1. amorphous SiO2 with a surface OH density of 4.1 nm⁻², C atom (in C11H24N3Zr; bonded to 3 H and N; C-N 1.44 Å; one of 2 alike) of reacted ZrCp(NMe2)3 (turned into C11H24N3Zr (with H from the slab, on O)), θ = 0.69 nm⁻²: PBEsol ΔSCF on r2SCAN+rVV10 geometries (remark: its lab check passed, but had no case like this; one small patch, and a learned potential made the glass; the surface is metastable, as it has a lower form; other products may be lower) C 1s binding energy (referenced to the vacuum level of the adsorbate-free surface, calibrated to one measured line) 290.37 eV
2. bare Ru(0001) slab, C atom (in C4O4W; bonded to O and W; one of 2 alike) of the adsorbed product of the step W(CO)5* → W(CO)4* + CO* (earlier: W(CO)6 dissociates at its bond to CO), θ = 0.99 nm⁻²: PBEsol ΔSCF on r2SCAN+rVV10 geometries (remark: its lab check passed, but had no case like this; the product may have lower forms) C 1s XPS peak position on a Fermi-referenced binding-energy scale calibrated with one measured line 285.75 eV